* h-BN (P63/mmc), Be_B-Si_B, at the measured lattice, charge 0, atom: N with 1 B at 1.40 Å, 1 Be at 1.56 Å and 1 Si at 1.62 Å, 1.6 Å from the defect: PBEsol ΔSCF on r2SCAN geometries (remark: such values missed their lab check) binding-energy shift of the N 1s photoemission peak from its position in the defect-free material -1.32 eV
* TiSi2(001) (Strukturbericht C54, clean surface), N atom (in C9H24N3Ti; bonded to 2 C and Ti; one of 2 alike) of reacted Ti(NEtMe)4 (split into C9H24N3Ti (on Si and Ti) and C3H8N (on Ti)), coverage = 0.64/nm2: r2SCAN ΔSCF on r2SCAN+rVV10 geometries (remark: not checked against measurements; the thin slab distorts; the surface is metastable, as it has a lower form; other products may be lower) core-level N 1s binding-energy shift (relative to N bonded to 2 C and Ti in gaseous Ti(NEtMe)4, after adding the adsorbate-free surface's work function) -1.04 eV, initial-state part of the N 1s shift (relative to N bonded to 2 C and Ti in gaseous Ti(NEtMe)4, after adding the adsorbate-free surface's work function) 0.75 eV, final-state (screening) part of the N 1s shift (relative to N bonded to 2 C and Ti in gaseous Ti(NEtMe)4, after adding the adsorbate-free surface's work function) -1.79 eV
* C (Fd-3m), Be on C's site next to N on C's site, charge -1, atom: N with 3 C at 1.51 Å and 1 Be at 1.65 Å, part of the defect: r2SCAN ΔSCF (remark: such values missed their lab check; one k-point can split like atoms by about 0.3 eV) N 1s XPS chemical shift vs. N on the C site (q = +1) -3.39 eV, initial-state term of ΔEB(N 1s) (reference: N on the C site, defect charge +1) -3.90 eV, final-state contribution to the N 1s core-level shift relative to N on the C site in charge state +1 0.51 eV
* bare W(110), N atom (in C2H6N; bonded to 2 C, and to 2 W of the surface) of the adsorbed product of the step Ta(NMe2)5 → Ta(NMe2)4* + NMe2*, coverage 0.88 per nm²: r2SCAN ΔSCF on r2SCAN+rVV10 geometries (remark: not checked against measurements; the product may have lower forms) core-level N 1s binding-energy shift (relative to N bonded to 2 C and Ta in gaseous Ta(NMe2)5, a mean over 5 such atoms, after adding the adsorbate-free surface's work function) 0.80 eV, initial-state part of the N 1s shift (relative to N bonded to 2 C and Ta in gaseous Ta(NMe2)5, a mean over 5 such atoms, after adding the adsorbate-free surface's work function) 2.85 eV, final-state (screening) part of the N 1s shift (relative to N bonded to 2 C and Ta in gaseous Ta(NMe2)5, a mean over 5 such atoms, after adding the adsorbate-free surface's work function) -2.05 eV